A (001) slab of barite (BaSO$_4$) (10.7-Å-thick slab) was studied in HSE06 hybrid DFT, where its nearest-neighbor distance averaged over all atoms equals 1.686 Å, its distance between the top and bottom atomic planes of the slab equals 10.01 Å and its minimum interatomic distance equals 1.448 Å.

Al2Ga4NP3As2 [Pm] was studied in r2SCAN meta-GGA, where its enthalpy of mixing ΔH$_{mix}$ from the Pm end members Ga$_6$NP$_3$As$_2$ and Al$_6$NP$_3$As$_2$ equals 2.440 meV per atom.

The point defect $\mathrm{As_{Mo}}$ in monoclinic MoBaO$_4$ [C2/c] (1 in every 4 substituted) was studied in DFT (PBEsol), where its net spin magnetisation per cell equals 1 μ_B and its highest spin moment of any atom equals 0.176 μ_B.

Within OFR2, tetragonal Ga$_2$Pt$_4$Sr [P4$_2$/mnm] is found to have a theoretical electronic band gap of 0.0 eV.

Ta4TiVO12 [Cm] was studied in r2SCAN meta-GGA, where its volume per atom equals 12 Å^3/atom.

The (110) surface of HfIrSn [F-43m] (4.5 Å film) was studied in DFT (PBEsol), where its WF equals 4.3 eV.

A (11$\bar{2}$0) slab of trigonal AuLaAsH [P3m1] (13.0-Å-thick slab) was studied in HSE06 hybrid DFT (remark: doubtful: it includes the strain energy of another functional's geometry), where its surface energy per unit area equals 0.7 J m-2.

The neutral point defect $\mathrm{V_{Fe}}$ (next to 4 Fe and 6 Ga) in monoclinic Ga$_7$Fe$_5$Sc [Cm] (supercell of 26 atoms) was studied in HSE06 hybrid DFT, where its electronic density of states near the Fermi level (within about 0.4 eV) equals 0.265 states/eV per atom, its spin polarization near E$_F$ equals -15.80 %, its net spin magnetisation per cell equals 22.84 μ_B and its highest spin moment of any atom equals 2.989 μ_B.

hexagonal Ni$_3$V$_4$ [P6/mmm] was studied in DFT (PBEsol), where its electronic density of states near the Fermi level (within about 0.4 eV) equals 1.105 states/eV per atom.

A (11$\bar{2}$0) slab of 211 MAX phase AlTa$_2$C (7.7-Å-thick slab) was studied in DFT (PBEsol), where its WF equals 3.8 eV.

The (110) surface of NbPd2 [I4/mmm] (4.7 Å film) was studied in LDA (VWN), where its electronic density of states near the Fermi level (within about 0.2 eV) equals 0.951 states/eV per atom.

Within r2SCAN meta-GGA, Ca3RhCu [P21/m] is found to have a formation enthalpy of -0.2 eV atom⁻¹.